{"compound": "intermetallic Sr₂Ni₂Rh", "space_group": "Immm, no. 71", "method": "r2SCAN", "mean Sr Bader volume [Å³]": 19.0, "mean Ni Bader volume [Å³]": 19.4, "mean Rh Bader volume [Å³]": 26.5}
{"compound": "Cs2PbCo3F12", "space_group": "P-1", "method": "r2SCAN+U", "Cs 5p orbital occupancy per atom": 6.0, "occupied Cs 5p band center relative to the valence band maximum [eV]": -6.75, "Pb 6s orbital occupancy per atom": 1.9, "occupied Pb 6s band center relative to the valence band maximum [eV]": -5.65, "Pb 6p orbital occupancy per atom": 0.6, "occupied Pb 6p band center relative to the valence band maximum [eV]": -4.65}
{"compound": "Ti₆O₂N", "space_group": "Pnnm, no. 58", "method": "r2SCAN", "shortest Ti–N distance [angstrom]": 2.08, "shortest Ti–O distance [angstrom]": 2.10}
{"compound": "palladium phosphide (Pd₇P)", "space_group": "Aea2, no. 41", "method": "r2SCAN", "shortest Pd–P distance [angstrom]": 2.29}
{"compound": "cesium protactinium neptunium oxide (Cs₂PaNp₃O₁₂)", "space_group": "P1̄, no. 2", "method": "r2SCAN+U", "volume magnetization μ0M [T]": 0.066}
{"compound": "sodium bismuth actinium fluoride (Na₂BiAcF₈)", "space_group": "Pmmm, no. 47", "method": "r2SCAN", "Bi NQCC (absolute value) [MHz]": 58.5, "highest-frequency Bi NQR line [MHz]": 9.54, "principal EFG component Vzz at the Ac site [×10²¹ V/m²]": 7.08, "EFG asymmetry parameter η at the Ac site": 0.87}
{"compound": "SrVSi₂O₆", "space_group": "C2/c, no. 15", "method": "r2SCAN+U", "shear modulus μ [GPa]": 67.3, "Young's modulus E [GPa]": 171, "Poisson coefficient": 0.27, "ρ [g/cm³]": 4.07, "bulk modulus [GPa]": 122, "universal elastic anisotropy (AU)": 0.58}
{"compound": "intermetallic HfNi₂Pd", "space_group": "P4/mmm, no. 123", "method": "r2SCAN", "average net Bader charge per Hf atom [e]": 1.70, "average net Bader charge per Ni atom [e]": -0.43, "average net Bader charge per Pd atom [e]": -0.83}
{"compound": "chalcopyrite zinc tin nitride", "method": "r2SCAN", "shear modulus μ [GPa]": 68.5, "Young's modulus E [GPa]": 178, "Poisson coefficient": 0.30, "ρ [g/cm³]": 6.53, "bulk modulus [GPa]": 151, "universal elastic anisotropy (AU)": 1.4}
{"compound": "strontium palladium titanium oxide (Sr₂PdTiO₆)", "space_group": "I4/m, no. 87", "method": "r2SCAN", "mean Sr Bader volume [Å³]": 15.4, "mean Pd Bader volume [Å³]": 10.3, "mean Ti Bader volume [Å³]": 6.7, "mean O Bader volume [Å³]": 12.0}
{"compound": "intermetallic Cu₃Ga", "space_group": "Imm2, no. 44", "method": "r2SCAN", "400–700 nm absorption cross section per volume of a sphere in water in the small-particle limit [μm²/μm³]": 20, "700–1350 nm absorption cross section per volume of a sphere in water in the small-particle limit [μm²/μm³]": 2.8}
{"compound": "Ba8PtAu3", "space_group": "C222", "method": "r2SCAN", "ħω_p [eV]": 2.02, "vF,rms [×10⁵ m/s]": 3.26, "ρ0λ product [×10⁻¹⁶ Ω m²]": 41.3, "min. plasma freq. [eV]": 1.97, "largest principal value of ωp [eV]": 2.10, "best-axis ρλ [×10⁻¹⁶ Ω m²]": 40.1}
{"compound": "intermetallic FeCoGa", "space_group": "I4mm, no. 107", "method": "HSE06", "computed Eg [eV]": 0.00}
{"compound": "CaCu4Sb2", "space_group": "R-3m", "method": "r2SCAN", "interband contribution to ε2 at 3 eV": 15, "interband contribution to ε2 at 5 eV": 7.9}
{"compound": "intermetallic Sr₂PtAgSn₂", "space_group": "Pmc2₁, no. 26", "method": "r2SCAN", "real part of the dielectric function at 633 nm": 2.1, "imaginary permittivity ε″ at 633 nm": 10}
{"compound": "intermetallic PdGa₃Sn", "space_group": "P2₁/m, no. 11", "method": "r2SCAN", "electronic density of states at the Fermi level N(EF) [per eV per atom]": 0.31}
{"compound": "AgTeO₄", "space_group": "P1̄, no. 2", "method": "r2SCAN", "net magnetization [μB/atom]": 0.00}
{"compound": "Rb₃Br₂Cl", "space_group": "Immm, no. 71", "method": "HSE06", "computed Eg [eV]": 5.66}
{"compound": "intermetallic IrHgIn₃", "space_group": "Pm3̄m, no. 221", "method": "r2SCAN", "mean Ir Bader volume [Å³]": 26.6, "mean Hg Bader volume [Å³]": 35.6, "mean In Bader volume [Å³]": 25.3}
{"compound": "cesium hexabromotungstate(V) (CsWBr₆)", "space_group": "C2/c, no. 15", "method": "r2SCAN+U+rVV10", "electron effective mass for density of states calculations [mₑ]": 5.4, "effective conduction band density of states (300 K) [cm⁻³]": 3.2e+20, "ΔE to next CB (same spin) [eV]": 0.03, "hole effective mass [mₑ]": 4.6, "valence-band density-of-states effective mass [mₑ]": 5.2, "NV (300 K) [cm⁻³]": 3e+20}
{"compound": "NaTiF4", "space_group": "Pbcn", "method": "r2SCAN+U", "elastic tensor component C11 [GPa]": 70.7, "elastic tensor component C12 [GPa]": 56.5, "elastic tensor component C13 [GPa]": 39.1, "elastic tensor component C22 [GPa]": 91.0, "elastic tensor component C23 [GPa]": 28.8, "elastic tensor component C33 [GPa]": 75.1}
{"compound": "Sc5In2Si2", "space_group": "Cmce", "method": "r2SCAN", "electronic density of states at the Fermi level N(EF) [per eV per atom]": 0.84}
{"compound": "gold zinc antimonide (AuZnSb₂)", "space_group": "Cm, no. 8", "method": "r2SCAN", "computed electronic band gap Eg with SOC included [eV]": 0.00}
{"compound": "intermetallic Pd₂Ag₄Au₃", "space_group": "C2/m, no. 12", "method": "r2SCAN", "mean Pd Bader volume [Å³]": 16.4, "mean Ag Bader volume [Å³]": 15.6, "mean Au Bader volume [Å³]": 18.6}